Within transition-state theory on rev-vdW-DF2//r2SCAN+rVV10 (no better than guessing on published processes), the initial uptake of MoO2Cl2 with no inhibitor on bare Cu(110) versus amorphous HfO2 with 6.7 OH per nm² (precursor at 10 Pa) (remark: this method missed its lab check on sticking probabilities; first steps on ideal surfaces, not a film's selectivity; one patch of a glass that a learned potential made; the limits are for a further step that takes 1 s or no time; this approach missed its lab check on selectivity; uptake on Cu(110) may be too high) is found to have a lower limit of log10 of the uptake rate on Cu(110) over that on HfO2 (400 °C) of -1.6, a lower limit of log10 of the uptake rate on Cu(110) over that on HfO2 (550 °C) of -4.0, a upper limit of log10 of the uptake rate on Cu(110) over that on HfO2 (400 °C) of 0.1 and a upper limit of log10 of the uptake rate on Cu(110) over that on HfO2 (550 °C) of 0.4.